First-principles data

bare α-Al2O3(0001), C atom (bonded to H and 2 C; C-C 1.40 to 1.41 Å; one of 2 alike) of intact adsorbed ZrCp(NMe2)3, coverage 0.73 per nm² by r2SCAN+rVV10 (remark: partly dissociated, with a bond stretched by over 18%; at best metastable, as a reacted form is lower) => bond length C-H 1.08 Å, height above the adsorbate-free surface's top heavy atom 2.7 Å
α-cristobalite SiO2(101) surface with 4.9 single silanol groups per nm², C atom (in C7H15N2, which has no bond to the surface; bonded to H and 2 C) of reacted N,N'-dimethyl-2,4-pentanediimine (enamine) (turned into C7H15N2 (with H from the slab, with no bond to the surface)), adsorbed at an areal density of 0.61/nm² by r2SCAN+rVV10 (remark: other products may be lower) => bond length C-H 1.08 Å, shortest bond length C-C 1.39 Å, longest bond length C-C 1.41 Å, height above the adsorbate-free surface's top heavy atom 1.7 Å
Mo(110), with half a layer of O in threefold hollows (2×1), C atom (in C9H17N2Zr; bonded to H, 2 C and Zr; one of 5 alike) of reacted ZrCp(NMe2)3 (split into C9H17N2Zr (on Mo and O) and C2H6N (on Mo)), coverage 0.89 per nm² by r2SCAN+rVV10 (remark: other products may be lower) => bond length C-H 1.08 Å, shortest bond length C-C 1.41 Å, longest bond length C-C 1.42 Å, bond length C-Zr 2.53 Å, height above the adsorbate-free surface's top heavy atom 2.7 Å
clean surface of InGaZnO4 in the amorphous phase, C atom (in C6H15InN; bonded to 2 H and 2 C) of reacted (3-dimethylaminopropyl)dimethylindium (split into C6H15InN (on O) and CH3 (on In)), adsorbed at an areal density of 0.86/nm² by r2SCAN+rVV10 (remark: one small patch, and a learned potential made the glass; other products may be lower) => bond length C-H 1.09 Å, bond length C-C 1.53 Å, height above the adsorbate-free surface's top heavy atom 2.6 Å